Ni₄In₃Ga₂ (C2/m) | r²SCAN | Ni–Ga nearest-neighbor distance 2.33 Å | Ni–In nearest-neighbor distance 2.58 Å
Ba₄GaSi₃ (Pmm2) | r²SCAN | NN Si–Si separation 2.52 Å | Ga–Si nearest-neighbor distance 2.56 Å | Ba–Si nearest-neighbor distance 3.42 Å | Ba–Ga nearest-neighbor distance 3.44 Å
SrRh₂O₄ (I4₁) | r²SCAN | Rh–O nearest-neighbor distance 1.92 Å | Sr–O nearest-neighbor distance 2.47 Å
La8Zn2Ga (C2/m) | r²SCAN | La–Zn nearest-neighbor distance 3.14 Å | La–Ga nearest-neighbor distance 3.18 Å
TaNb₂Mn₃ (P4/mmm) | r²SCAN | Nb–Mn nearest-neighbor distance 2.64 Å | Ta–Mn nearest-neighbor distance 2.64 Å
KCaSmBr₆ (P3̄1c) | r2SCAN+rVV10 | Sm–Br nearest-neighbor distance 2.85 Å | Ca–Br nearest-neighbor distance 2.88 Å | K–Br nearest-neighbor distance 3.24 Å
In2AlVO6 (R3) | r2SCAN+U | Al–O nearest-neighbor distance 1.89 Å | V–O nearest-neighbor distance 1.99 Å | In–O nearest-neighbor distance 2.10 Å
LiCaGe (Pnma) | r²SCAN | Li–Ge nearest-neighbor distance 2.63 Å | Li–Ca nearest-neighbor distance 3.11 Å
Ni2CoSe6 (C2/m) | r2SCAN+rVV10 | Co–Se nearest-neighbor distance 2.34 Å | Ni–Se nearest-neighbor distance 2.36 Å
Mg₂Au₈Zn (Immm) | r²SCAN | Au–Zn nearest-neighbor distance 2.53 Å | Mg–Au nearest-neighbor distance 2.78 Å | NN Au–Au separation 2.82 Å
InSnSb (R3m) | r2SCAN+rVV10 | Sn–Sb nearest-neighbor distance 2.96 Å | In–Sb nearest-neighbor distance 3.09 Å
Hf₃Co₈Ni (R3m) | r²SCAN | NN Co–Co separation 2.37 Å | Hf–Co nearest-neighbor distance 2.68 Å | Co–Ni nearest-neighbor distance 2.71 Å
Sc2Ir5InSi2 (P4/mbm) | r²SCAN | Ir–Si nearest-neighbor distance 2.38 Å | Sc–Si nearest-neighbor distance 2.70 Å | Ir–In nearest-neighbor distance 2.76 Å
Ni2Cu3 (R-3m) | r²SCAN | NN Ni–Ni separation 2.43 Å | NN Cu–Cu separation 2.49 Å
Sr₄NCl₅ (C2/m) | r2SCAN+rVV10 | Sr–N nearest-neighbor distance 2.66 Å | Sr–Cl nearest-neighbor distance 2.83 Å
SrZr(PO₄)₂ (P1̄) | r²SCAN | P–O nearest-neighbor distance 1.50 Å | Zr–O nearest-neighbor distance 2.03 Å | Sr–O nearest-neighbor distance 2.55 Å
La₃Rh₇Zn₂ (R3̄m) | r²SCAN | Rh–Zn nearest-neighbor distance 2.56 Å | NN Rh–Rh separation 2.66 Å | La–Rh nearest-neighbor distance 3.09 Å | La–Zn nearest-neighbor distance 3.15 Å
cryolite-type Na3CuF6 (P21/c) | r²SCAN | Cu–F nearest-neighbor distance 1.88 Å | Na–F nearest-neighbor distance 2.21 Å
Ta₅Nb₂Co₆ (R3̄m) | r²SCAN | NN Co–Co separation 2.42 Å | Ta–Co nearest-neighbor distance 2.54 Å | NN Ta–Ta separation 2.64 Å | Ta–Nb nearest-neighbor distance 2.74 Å
Ca₅Zn₃ (P4/mmm) | r²SCAN | Ca–Zn nearest-neighbor distance 3.15 Å
Yb3Re2O10 (C2/m) | r²SCAN | Re–O nearest-neighbor distance 1.83 Å | Yb–O nearest-neighbor distance 2.26 Å
Ta3Sb (Pm-3n) | r²SCAN | NN Ta–Ta separation 2.63 Å | Ta–Sb nearest-neighbor distance 2.95 Å
Na₂RhH₅ (Pnma) | r²SCAN | Rh–H nearest-neighbor distance 1.60 Å | Na–H nearest-neighbor distance 2.34 Å
RbK₂CrF₈ (P2/m) | r2SCAN+U | Cr–F nearest-neighbor distance 1.81 Å | NN F–F separation 2.00 Å | K–F nearest-neighbor distance 2.56 Å | Rb–F nearest-neighbor distance 3.04 Å
SrIrPtAl₅ (Imm2) | r²SCAN | Ir–Al nearest-neighbor distance 2.36 Å | Pt–Al nearest-neighbor distance 2.38 Å | Sr–Pt nearest-neighbor distance 3.36 Å
La₈Mg₂Al (C2/m) | r²SCAN | La–Al nearest-neighbor distance 3.33 Å | La–Mg nearest-neighbor distance 3.34 Å
KAuSe₅ (Ibam) | r2SCAN+rVV10 | NN Se–Se separation 2.36 Å | Au–Se nearest-neighbor distance 2.43 Å | K–Se nearest-neighbor distance 3.29 Å
Ti₈NiAu₃ (P4/mmm) | r²SCAN | Ti–Ni nearest-neighbor distance 2.61 Å | NN Ti–Ti separation 2.80 Å | Ti–Au nearest-neighbor distance 2.84 Å
HfN (hafnium(III) nitride) (P6₃/mmc) | r²SCAN | Hf–N nearest-neighbor distance 2.22 Å
Cu4AuGa2 (Immm) | r²SCAN | NN Cu–Cu separation 2.53 Å | Cu–Ga nearest-neighbor distance 2.55 Å | Au–Ga nearest-neighbor distance 2.69 Å
Rb₂TlZrOF₅ (I4mm) | r²SCAN | Zr–O nearest-neighbor distance 1.89 Å | Zr–F nearest-neighbor distance 2.06 Å | Tl–O nearest-neighbor distance 2.53 Å | Rb–F nearest-neighbor distance 3.14 Å
PbSn₂GeBr₈ (P2/m) | r2SCAN+rVV10 | Ge–Br nearest-neighbor distance 2.80 Å | Sn–Br nearest-neighbor distance 2.95 Å | Pb–Br nearest-neighbor distance 3.01 Å